DFT results

We ran r²SCAN-D4//rev-vdW-DF2 on solid Ti(C4H9O)(C6H6NO)2(OiPr) (C4H9O has SMILES CC(C)C[O-], C6H6NO has SMILES [O-]Cc1ccccn1) (molecular crystal, space group P21/c, Z = 4 in the primitive cell) (remark: the same calculation in rev-vdW-DF2 missed its lab check on differences between like compounds) and found that its static sublimation energy without vibrational contributions is 161.9 kJ/mol, its ΔH$_{subl}$ at 298 K (est., static energy less 2RT) is 157.0 kJ/mol and its D4 contribution to ΔE$_{sub}$ (static) is 87.8 kJ/mol. We ran PBE0-D4//rev-vdW-DF2 on solid Cu(C13H17N2)2 (C13H17N2 has SMILES CCN=C(C)C=C([N-]C)c1ccccc1) (molecular crystal, space group P$\bar{1}$, Z = 2 in the primitive cell) (remark: the same calculation in rev-vdW-DF2 missed its lab check on differences between like compounds) and found that its static sublimation energy without vibrational contributions is 148.2 kJ/mol, its ΔH$_{subl}$ at 298 K (est., static energy less 2RT) is 143.2 kJ/mol and its D4 contribution to ΔE$_{sub}$ (static) is 173.8 kJ/mol. When solid Ga2(NEt2)2(tBu)Cl3 (molecular crystal, space group P21/c, Z = 4 in the primitive cell) is calculated with r²SCAN-D4//rev-vdW-DF2 (remark: the same calculation in rev-vdW-DF2 missed its lab check on differences between like compounds), the static sublimation energy without vibrational contributions is 117.7 kJ/mol, the ΔH$_{subl}$ at 298 K (est., static energy less 2RT) is 112.8 kJ/mol and the D4 contribution to ΔE$_{sub}$ (static) is 74.4 kJ/mol. We ran r²SCAN+rVV10//rev-vdW-DF2 on the reaction (1/4) Rh$_{4}$F$_{20}$(cr) → RhF$_{5}$(g) (molecular crystal, space group P21/c, Z = 2 in the primitive cell) (remark: the same calculation in rev-vdW-DF2 missed its lab check on differences between like compounds; a free molecule has an imaginary mode; a free molecule's electronic state is unsure) and found that its static sublimation energy without vibrational contributions is 180.5 kJ/mol and its enthalpy of sublimation at 298 K is 174.3 kJ/mol.